Computed values

At the MACE-MPA-0 (machine-learned potential) level, Li2BiAsO6 (R3) (remark: doubtful: the cell and its end members may not have kept one structure) shows a ΔE_mix vs. R-3 LiAsO3 and R-3 LiBiO3 of 12.62 meV/atom.